{"formula": "diamond-cubic germanium", "sg": "Fd-3m, #227", "case": "Co in an interstitial position, charge +1, 2 unpaired electrons", "xc": "r2SCAN", "d(Co–Ge) for the 4 closest Ge atoms [Å]": 2.52, "radial force constant kr between Co and each of its 4 nearest Ge neighbours [eV/Å²]": 2.2, "d(Co–Ge) for the 5th–10th nearest Ge atoms [Å]": 2.86, "bond-stretching force constant k between Co and its 5th through 10th closest Ge atoms [eV/Å²]": 0.8}